DFT results

| Formula | Symmetry | Theory | Average volume per atom [A^3/atom] |
|---|---|---|---|
| hexagonal In₂GaAlSe₆ | P-6m2 | GGA-PBEsol | 24.3 |